Simulation summary

Calculations on SiMe3Cl adsorbed on bare cubic TaN(100), distorted (not dissociated, surface concentration 0.65E14 cm-2) with rev-vdW-DF2 (remark: the same calculation in r2SCAN+rVV10 missed its lab check; the thin slab distorts; the surface is metastable, as it has a lower form; at best metastable, as a reacted form is lower in r2SCAN+rVV10) yield an E_ads (negative for stable adsorption) of -0.66 eV.